At the HSE06 level, Mg2AlNbO6 (I4/m) shows a formation energy from the elements of -2.72 eV per atom.